First-principles data

calcite-type iron(II) carbonate; revPBE+D3, under hydrostatic pressure (remark: D3 may have made this false); B0 109 GPa; vs measured: bulk modulus 117 GPa (siderite, 300 K)
zinc-blende BeS (F-43m); BLYP; E_form -1.20 eV per atom; vs measured: formation enthalpy -55.8 kcal/mol (298 K)
rock-salt barium monoselenide (#225), after r2SCAN+rVV10 structural relaxation; r2SCAN with spin-orbit coupling, by independent particles and with the shift to HSE06's gap, at 589 nm; index of refraction (n) 2.31; optical birefringence 0.000; vs measured: refractive index 2.268 (B1, at 589 nm)
cubic Ir₂La (#227); rVV10; unit-cell parameter a 7.826 Å; vs measured: a = 7.688 Å (C15 Cu2Mg type)
orthorhombic dicalcium cuprate (Ca₂CuO₃) (#71); BLYP; calculated smallest valence-to-conduction band separation at the same k-point 0.49 eV
cristobalite-type BPO4 (I-4); B3LYP; calculated band-gap energy 9.59 eV
orthorhombic calcium tantalum oxynitride (CaTaO₂N) (#26), based on the r2SCAN crystal structure; PBEsol-1/2; calculated smallest valence-to-conduction band separation at the same k-point 3.15 eV; vs measured: CaTaO2N (perovskite, Pnma): optical gap 2.4 eV (powder, 298 K, diffuse reflectance onset)
NaCrSi2O6 (C2/c); r2SCAN+rVV10; calculated smallest valence-to-conduction band separation at the same k-point 3.00 eV